First-principles data

r²SCAN run on TiSi2 (Fddd), free-standing 0.62 nm thick (010) film, with a the shortest axis and c the longest, 9 atomic layers, both faces Si-terminated and cut 0.72 Å above the next Ti layer, with 4.9 F atoms/nm² adsorbed in an ordered layer on the top face finished: perpendicular offset Δz of F above the highest-lying atom of the film = 1.33 Å, closest contact distance from adsorbed fluorine to any titanium atom = 1.80 Å
r²SCAN run on WSi2 (I4/mmm), free-standing 1.14 nm thick (110) film, 5 atomic layers, with 5.6 F atoms/nm² adsorbed in an ordered layer on the top face (remark: magnetic here, unlike the bulk, perhaps spuriously) finished: perpendicular offset Δz of F above the highest-lying atom of the film = 1.94 Å, closest contact distance from adsorbed fluorine to any tungsten atom = 1.94 Å